Calculated properties

crystal	space group	case	theory	remark	result
monoclinic ordered Hf0.5Zr0.5O2	Pc, No. 7	Y_Zr-Sr_Hf associate, compositionally ordered alloy	HSE	-	(3-/1-) CTL above the VBM 1.36 eV; (3-/1-) CTL below the CBM 4.22 eV
monoclinic ClErMoO4	C2/m, No. 12	S_Cl defect	r²SCAN with HSE06 band edges	4f levels left out	(2+/3+) CTL above the VBM 0.65 eV; (2+/3+) CTL below the CBM 3.11 eV; (1+/2+) CTL above the VBM 0.78 eV; (1+/2+) CTL below the CBM 2.98 eV; (0/1+) CTL above the VBM 2.09 eV; (0/1+) CTL below the CBM 1.67 eV
(0001)-oriented H-phase AlNTi2 surface	-	Ti-terminated, with N beneath	r²SCAN	-	workfunction 4.8 eV
monoclinic BaTeO3 (barium tellurite)	P21/m, No. 11	O_i defect, growth conditions giving the lowest defect formation energy	r²SCAN with HSE06 band edges	further charges may be stable	formation energy at the VBM for charge state 0 2.22 eV; formation energy at the VBM for charge state -1 3.58 eV; formation energy at the VBM for charge state -2 6.08 eV
β-GeSe2	P21/c	As on Se's site, site 4e at 0.43 0.17 0.4, in the growth that favours it most	r²SCAN+rVV10 with HSE06 band edges	-	formation energy at the VBM for charge state +2 0.73 eV; formation energy at the VBM for charge state +1 0.26 eV; formation energy at the VBM for charge state 0 1.06 eV; formation energy at the VBM for charge state -1 2.38 eV
(0 0 1)-oriented orthorhombic GaTi4Zn3 surface	Pmmm, No. 47	TiGa-terminated, with TiZn beneath	r²SCAN	-	workfunction 4.1 eV
monoclinic CaIrO4	P21, No. 4	neutral V_Ir defect, Ir-rich regime	r²SCAN	-	ΔEf 6.0 eV
(0001)-oriented hexagonal Ag2PSbSr2 surface	P-6m2, No. 187	terminated by a half layer of Sr, with AgSb beneath	r²SCAN+rVV10	-	workfunction 1.7 eV